{"formula": "trigonal C4 Hf2 Nb1 Si1", "sg": "P3m1, #156", "xc": "MACE-MPA-0 (machine-learned potential)", "volume [Å³ per atom]": 14}
{"formula": "triclinic ICl₃ (iodine trichloride)", "sg": "P1̄, #2", "case": "at 4 GPa", "xc": "rVV10", "lowest optical phonon at the zone centre (negative if imaginary) [cm⁻¹]": 58.89}
{"formula": "cubic Mo1 Pt1 Ti2", "sg": "Fm3̄m, #225", "xc": "PBEsol", "volume [Å³ per atom]": 15}
{"formula": "orthorhombic Nb1 Ta3 W4", "sg": "Cmmm, #65", "xc": "PBEsol", "lowest optical phonon at the zone centre (negative if imaginary) [cm⁻¹]": 136.2, "electron-phonon coupling constant λ": 0.359, "electrons' mean free path at 300 K [nm]": 13.58}
{"formula": "orthorhombic K2 Li2 Se1 Te1", "sg": "Pmc2₁, #26", "xc": "optPBE-vdW", "computed band gap [eV]": 2.6}
{"formula": "cubic Cd1 Cl6 Cs2 Sr1", "sg": "Fm3̄m, #225", "case": "+1.6% biaxial strain in the (110) plane", "xc": "PBEsol", "lowest optical phonon at the zone centre (negative if imaginary) [cm⁻¹]": -35.78, "mean electronic relative permittivity": 2.950, "long-wavelength refractive index (mean over directions)": 1.718}
{"formula": "orthorhombic CoB (cobalt monoboride)", "sg": "Pnma, #62", "case": "+0.8% biaxial strain in the (001) plane", "xc": "r²SCAN", "density of states within about 0.2 eV of the Fermi level [states/eV per atom]": 0.214, "energy relative to the unstrained cell [meV/atom]": 1.641, "mean in-plane stress, positive in tension [GPa]": 4.082}
{"formula": "FeAsO4", "sg": "I41md", "xc": "PBEsol", "density [g/cm³]": 5.973, "mean distance to the nearest neighbour [Å]": 1.847, "lattice constant a [Å]": 6.135, "lattice constant c [Å]": 5.755, "mean distance from the Fe site to its 6 nearest neighbours [Å]": 1.877, "experiment": "FeAsO4 (monoclinic, P21/c): density 4.32 g/cm³ (single crystal, specific gravity)"}